{"formula": "BeCu2Cl4", "sg": "I-42m, No. 121", "xc": "M06-SX", "volume [Å³ per atom]": 20.0}
{"formula": "(100) SrCu2SiS4 surface", "sg": "I-42m, No. 121", "case": "9.2 Å film", "xc": "r2SCAN+SOC", "remark": "doubtful: it includes the strain energy of another functional's geometry", "surface energy [J/m²]": 0.44}